First-principles data

PBEsol run on triclinic ordered TiSnTe1.5S0.5Se2 in P1, #1 finished: B_0 = 15 GPa
PBEsol run on AlSnO3 in P-31m finished: B_0 = 109 GPa
HSE06 run on tetragonal Ag2Mn in P4/nmm, #129 (remark: not the ground state; doubtful) finished: B_0 = 76 GPa
PET-OMAD-S+D3(BJ) (machine-learned potential) run on rhombohedral ordered Ga0.2Al0.8P in R3m, #160 finished: B_0 = 87 GPa
PET-OMAD-S (machine-learned potential) run on molybdenum finished: B_0 = 259 GPa; vs experimental value: bulk modulus 272.5 GPa (300 K)
PBEsol run on In2GaAl2N5 in I-4m2 finished: B_0 = 170 GPa
SevenNet-0+D3(BJ) (machine-learned potential) run on triclinic ordered Al1.5Ga2.5CO4 in P1, #1 finished: B_0 = 116 GPa
PET-OMat-S (machine-learned potential) run on Li2ZnIn2Se4S in Cm finished: B_0 = 36 GPa
PBEsol run on triclinic ordered Mg0.5Cd0.5AgScTe3 in P1, #1 finished: B_0 = 42 GPa
MACE-MPA-0 (machine-learned potential) run on monoclinic Cd2ClI2MgSb in Pm, #6 finished: B_0 = 12 GPa
HSE06 run on cubic Mo4ScZr in F-43m, #216 finished: B_0 = 191 GPa
HISS run on GaAl3AsP2Sb in Amm2 finished: B_0 = 80 GPa
PBEsol run on monoclinic Ba2BiNbO6 in C2/m, #12 finished: B_0 = 132 GPa
PBEsol run on MoPtNi2 in I4/mmm finished: B_0 = 270 GPa
PBEsol+D4 run on orthorhombic ordered KLi2P0.5Sb0.5 in Pmm2, #25 finished: B_0 = 21 GPa
rVV10 run on trigonal ordered ZrS1.5Te0.5 in P3m1, #156 finished: B_0 = 35 GPa